DFT results

[DFT-PBEsol] C49 Si₂Ti, (1 0 0) surface, 7.0 Å thick film: mean nearest-neighbour (NN) spacing = 2.466 Å, film thickness (nucleus to nucleus) = 5.382 Å, shortest nearest-neighbor distance = 2.417 Å
[optB88-vdW] ordered Hf₀.₅Zr₀.₁₂₅Ti₀.₃₇₅S₂ (space group #164), neutral interstitial hafnium (Hfᵢ), 24-atom supercell (remark: doubtful): total spin magnetic moment of the cell = 0.341 μB, highest spin moment of any atom = 0.083 μB
[PET-OMat-S (machine-learned potential)] hcp Gd, (0001) surface, 8.5 Å thick film: surface energy γ = 0.56 J m⁻²
[DFT-PBEsol] BiPtTe (space group #198), chlorine on the tellurium site (Cl(Te)), on 1 of 8 sublattice sites: electronic DOS in a window of about ±0.4 eV centered on the Fermi energy = 0.435 states/eV per atom
[MACE-MPA-0 (machine-learned potential)] BeCo₂Si (space group #225), (1 1 0) surface, 9.4 Å thick film: surface energy γ = 2.16 J m⁻²
[PET-OMat-S (machine-learned potential)] zinc-blende CSn: highest Gamma-point phonon wavenumber of the calculated cell = 619.4 1/cm
[DFT (LDA)] ordered Na₀.₅Li₀.₅TaO₃ (space group #65): ΔHf = -2.97 eV atom⁻¹
[PET-OMat-S (machine-learned potential)] ordered Ga₀.₈Al₀.₁In₀.₁As (space group #81): bulk modulus = 58 GPa
[DFT-PBE] Al₄As₃B₄Sb₅ (space group #156), germanium on the arsenic site (Ge(As)) (next to 4 B), on 1 of 9 sublattice sites (remark: doubtful): total spin magnetic moment of the cell = 0.226 μB, highest spin moment of any atom = 0.023 μB
[PBE0] CdTe (space group #156), neutral cadmium-on-tellurium antisite (Cd(Te)), 36-atom supercell: highest spin moment of any atom = 0.088 μB
[DFT-r2SCAN] GeO₄Zr (space group #65), (0 1 0) surface, 10.0 Å thick film: electron affinity (EA) = 5.99 eV
[r2SCAN+D4] KNdTe₂ (space group #166), (11-20) surface, 4.6 Å thick film (remark: doubtful: it includes the strain energy of another functional's geometry): surface energy γ = 0.46 J m⁻²
[DFT-PBE] FeYAsS (space group P4/nmm), (100) surface, 4.4 Å film: surface energy γ = 0.35 J m⁻²
[PBE+D3(BJ)] ordered In₀.₅Ga₀.₅Se (space group #164), 2D form, 3-layer slab: electron band mass = 0.14 m_e
[DFT-PBEsol] Cs2PdPt2Se4 (space group Fmmm), (110) surface, 5.7 Å film (remark: doubtful: the cells may differ in a second way, such as a distortion that only some of them made, so their differences needn't come from the stated change): electron affinity (EA) = 3.21 eV
[DFT-r2SCAN] C₂K₂Pt (space group #164), (11-20) surface, 10.4 Å thick film: ionization potential = 2.24 eV
[DFT-r2SCAN] Ag₂Sr (space group #74), (1 1 0) surface, 8.0 Å thick film: electronic DOS in a window of about ±0.2 eV centered on the Fermi energy = 0.469 states/eV per atom
[PBE0] Ag₂CeSe₄Y (space group #12), (1 0 0) surface, 18.5 Å thick film: calculated bandgap energy = 3.07 eV
[PET-OMat-S+D3(BJ) (machine-learned potential)] AsSbSe₂Te (space group #160), 2D form, 1L: ΔHf = -0.05 eV atom⁻¹
[DFT-PBEsol] CSTl₂V (space group #187): a-axis lattice constant = 3.466 Å, c-axis length = 9.319 Å
[DFT-PBE] ordered Ba₀.₅Ca₀.₅ZrO₃ (space group #225): V/N = 14.7 Å^3/atom
[PW91] L12 Fe₃Pt (space group #221), (1 1 1) surface, 4.2 Å thick film: electronic DOS in a window of about ±0.2 eV centered on the Fermi energy = 1.088 states/eV per atom, spin polarisation of the electronic states near the Fermi level = -68.64 %, highest spin moment of any atom = 2.885 μB
[vdW-DF-cx] Hf₂S₆Ti (space group #12), 2D form, 1L: electron affinity (EA) = 5.66 eV
[DFT-PBE] 3C-CSi, (1 1 0) surface, film thickness: 9.3 Å, termination: H: centre-to-centre vertical distance between the film's highest and lowest atoms other than hydrogen = 7.731 Å, minimum interatomic distance excluding H atoms = 1.879 Å
[DFT-PBE] scheelite O₄SrW (space group #88), neutral vacancy on the strontium sublattice (V(Sr)), 24-atom supercell: mean radial shift ⟨Δr⟩ of the defect's first neighbours (negative if inward) = 0.116 Å, maximum atomic displacement in the host lattice = 0.262 Å
[HSE06@PBE] CsGaS₂-mC16 (space group #15), (0 0 1) surface, 13.8 Å thick film: electron affinity (EA) = 2.32 eV
[DFT-PBEsol] O₃SiZn (space group #155), neutral silicon-on-zinc antisite (Si(Zn)), 40-atom supercell, referenced to the pure elements: defect formation enthalpy ΔHf = 1.77 eV
[PW91] CoCu (space group #187), (11-20) surface, 3.7 Å thick film: net magnetic moment μ = 0.91 μB/atom
[DFT-PBEsol] ordered GeTe₀.₅Se₀.₅ (space group #160): a-axis lattice constant = 4.046 Å, c-axis length = 40.61 Å, D_calc = 6.087 g/cc, mean nearest-neighbour (NN) spacing = 2.748 Å, shortest nearest-neighbor distance = 2.682 Å
[DFT-PBEsol] As₄NiPt (space group #14), germanium on the arsenic site (Ge(As)) (next to 1 As, 2 Ni and 1 Pt), on 1 of 16 sublattice sites: ΔE_sub = 0.39 eV
[DFT-PBE] AlO₄ScZn (space group #160): calculated bandgap energy = 3.57 eV
[SevenNet-l3i5 (machine-learned potential)] BiO₆RuScTi (space group #146): Voigt–Reuss–Hill shear modulus = 30.90 GPa, Hill Young's modulus EH = 86.41 GPa, C11 = 209.1 GPa, C12 = 131.4 GPa, C13 = 116.0 GPa, C33 = 155.2 GPa